DFT results

Formula & Space group & System & Theory & Remark & Result \\
\hline
rhombohedral Sc$_{4}$Ba$_{3}$O$_{9}$ & R$\bar{3}$, no. 148 & - & M06-SX & - & calculated E$_{g}$^dir 5.727 eV \\
triclinic PtW & P$\bar{1}$, no. 2 & - & DFT-LDA & - & electronic DOS in a window of about ±0.4 eV centered on the Fermi energy 0.571 states/eV per atom; polarization-averaged intraband plasma energy 5.843 eV; orientation-averaged ρλ product 9.100 10⁻¹⁶ Ω m² \\
tetragonal ordered HgS$_{0.75}$Te$_{0.25}$ & P$\bar{4}$m2, no. 115 & - & Stillinger-Weber (force field) & without LO-TO splitting & highest phonon wavenumber at q = 0 (without LO–TO splitting) 344 cm⁻¹ \\
rhombohedral PtY$_{2}$Te & R3m, no. 160 & - & PET-OMat-S (machine-learned potential) & without LO-TO splitting & highest phonon wavenumber at q = 0 (without LO–TO splitting) 183 cm⁻¹ \\
tetragonal MoCs$_{2}$F$_{5}$ & P4/mmm, no. 123 & +1.5% biaxial strain parallel to (001) & PET-OMat-S (machine-learned potential) & not the ground state & strain energy 1.095 meV/atom; mean biaxial stress (tension positive) 0.460 GPa \\
V6ZnSb & Pm-3 & - & HSEsol+SOC & - & calculated band-gap energy 0.00 eV \\
CoPdSi & P4/nmm & - & r2SCAN meta-GGA & - & electronic DOS in a window of about ±0.4 eV centered on the Fermi energy 0.797 states/eV per atom \\
hexagonal Al$_{3}$PdLa$_{3}$Si$_{2}$ & P$\bar{6}$2m, no. 189 & - & MS1 & - & formation energy per atom -0.71 eV atom⁻¹ \\
BaRuAs & P4/nmm & - & r²SCAN+SOC & - & formation energy per atom -0.78 eV atom⁻¹ \\
rhombohedral AlScY$_{2}$O$_{6}$ & R$\bar{3}$, no. 148 & at the lattice parameters of La$_{2}$ScAlO$_{6}$ & r2SCAN meta-GGA & - & calculated E$_{g}$^dir 4.926 eV \\
tetragonal CdCu$_{2}$GeTe$_{4}$ & I$\bar{4}$2m, no. 121 & - & r²SCAN+D3(BJ)-ATM & - & average volume per atom 28.2 Å³ per atom \\
trigonal LaCsSe$_{2}$ & P$\bar{3}$m1, no. 164 & - & DFT (PBEsol) & without LO-TO splitting & highest phonon wavenumber at q = 0 (without LO–TO splitting) 160 cm⁻¹ \\
tetragonal Sn$_{2}$Ru$_{2}$LaCa & P4mm, no. 99 & +1.5% biaxial strain parallel to (001) & r2SCAN meta-GGA & - & average volume per atom 25.0 Å³ per atom \\
monoclinic TaV$_{2}$C$_{2}$ & C2/c, no. 15 & - & DFT (PBEsol) & - & electronic DOS in a window of about ±0.2 eV centered on the Fermi energy 0.546 states/eV per atom; Voigt–Reuss–Hill shear modulus 138.4 GPa; VRH-averaged elastic modulus E 348.7 GPa; VRH Poisson's ratio 0.260; isotropic aggregate V$_{P}$ 6.764 km s⁻¹; isotropic aggregate V$_{S}$ 3.853 km s⁻¹ \\
tetragonal RhVNb$_{2}$ & P4/mmm, no. 123 & - & DFT-LDA & - & frequency of the lowest Γ-point optical mode (negative values denote imaginary frequencies) 127.2 cm⁻¹ \\
hexagonal ordered RbCd$_{0.5}$Zn$_{0.5}$As & P$\bar{6}$m2, no. 187 & - & BEEF-vdW & - & bulk modulus B 24 GPa \\
hexagonal PtTiSi & P$\bar{6}$2m, no. 189 & - & MS1 & - & formation energy per atom -0.99 eV atom⁻¹ \\
trigonal Mg$_{3}$Ga$_{3}$Si$_{2}$TaO$_{14}$ & P321, no. 150 & - & DFT (PBEsol) & - & average volume per atom 11.0 Å³ per atom \\
tetragonal La$_{2}$Mg$_{3}$Ba & P4/mmm, no. 123 & - & r2SCAN meta-GGA & - & frequency of the lowest Γ-point optical mode (negative values denote imaginary frequencies) 57.67 cm⁻¹ \\
rhombohedral Pb$_{2}$AgLiI$_{6}$ & R3, no. 146 & external pressure of 4 GPa & r²SCAN+SOC & - & calculated band-gap energy 1.93 eV \\
Sc$_2$Au$_2$CdCu & I4/mmm & - & DFT (PBEsol) & - & formation energy per atom -0.55 eV atom⁻¹ \\
cubic V$_{2}$Nb & Fd$\bar{3}$m, no. 227 & - & PET-OMat-S (machine-learned potential) & - & bulk modulus B 168 GPa \\
cubic ordered Mg$_{0.5}$Zn$_{0.5}$KF$_{3}$ & Fm$\bar{3}$m, no. 225 & - & HSE06 hybrid DFT & doubtful & hole effective mass m$_{h}$* harmonically averaged over directions 4.418 m0 \\
Pt5RuGe2Si & Amm2 & - & r2SCAN meta-GGA & - & electronic DOS in a window of about ±0.2 eV centered on the Fermi energy 0.420 states/eV per atom \\